DFT results

| Crystal | Space group | Functional | Result |
|---|---|---|---|
| BiCuGeTe | R3m | LDA | elastic constant C13 32.99 GPa; elastic constant C33 97.80 GPa; elastic constant C44 17.54 GPa; Poisson's ratio (Hill average) 0.337; longitudinal speed of sound in a polycrystal 3.430 km/s; transverse speed of sound in a polycrystal 1.701 km/s |
| Co₄FeGe₃ | P4/mmm | r2SCAN | elastic constant C13 129.3 GPa; elastic constant C33 274.8 GPa; elastic constant C44 24.73 GPa; largest spin moment on one atom 3.178 μB; Poisson's ratio (Hill average) 0.388 |
| Mg2CdZn3S6 | P3m1 | PBEsol | elastic constant C13 45.17 GPa; elastic constant C33 120.9 GPa; elastic constant C44 17.81 GPa; Poisson's ratio (Hill average) 0.347; longitudinal speed of sound in a polycrystal 5.203 km/s; transverse speed of sound in a polycrystal 2.521 km/s |
| AsLa₂Te | P4/mmm | HISS | elastic constant C13 19.40 GPa; elastic constant C33 164.2 GPa; elastic constant C44 24.65 GPa; Poisson's ratio (Hill average) 0.259; longitudinal speed of sound in a polycrystal 4.356 km/s; transverse speed of sound in a polycrystal 2.483 km/s |
| GeYZn₂ | P4/mmm | HSE06 | elastic constant C13 35.21 GPa; elastic constant C33 110.8 GPa; elastic constant C44 53.51 GPa; Poisson's ratio (Hill average) 0.209; longitudinal speed of sound in a polycrystal 4.711 km/s; transverse speed of sound in a polycrystal 2.857 km/s |
| Al₂GaZr | I4/mmm | PBEsol | elastic constant C13 45.49 GPa; elastic constant C33 212.4 GPa; elastic constant C44 88.03 GPa; Poisson's ratio (Hill average) 0.197; longitudinal speed of sound in a polycrystal 6.546 km/s; transverse speed of sound in a polycrystal 4.019 km/s |
| MgSe₄Te₂Zn₅ | P31m | PBEsol | elastic constant C13 33.84 GPa; elastic constant C33 104.2 GPa; elastic constant C44 19.28 GPa; Poisson's ratio (Hill average) 0.318; longitudinal speed of sound in a polycrystal 4.116 km/s; transverse speed of sound in a polycrystal 2.128 km/s |
| MgScY₂ | P4/mmm | HSE06 | elastic constant C13 40.09 GPa; elastic constant C33 51.62 GPa; elastic constant C44 49.74 GPa; Poisson's ratio (Hill average) 0.260; longitudinal speed of sound in a polycrystal 4.699 km/s; transverse speed of sound in a polycrystal 2.676 km/s |